Ba<sub>3</sub>Ge<sub>2</sub>N<sub>2</sub> (space group P2<sub>1</sub>/m, #11)
functional: DFT (r2SCAN)
density: 5.33 g/cm³
energy above competing phases: -28 meV/atom
cohesive energy: 4.11 eV/atom
states at Fermi level: 0.20 per eV per atom

Zn<sub>3</sub>BeSe<sub>4</sub> (space group P-43m, #215)
functional: DFT (r2SCAN)
density: 5.09 g/cm³
energy above competing phases: 17 meV/atom
cohesive energy: 3.15 eV/atom

CaPb<sub>2</sub>O<sub>3</sub> (space group Pnma, #62)
functional: DFT (r2SCAN)
density: 7.11 g/cm³
energy above competing phases: 67 meV/atom
cohesive energy: 4.53 eV/atom

MgSnAsP (space group I2<sub>1</sub>2<sub>1</sub>2<sub>1</sub>, #24)
functional: DFT (r2SCAN)
density: 3.93 g/cm³
energy above competing phases: 3 meV/atom
cohesive energy: 3.22 eV/atom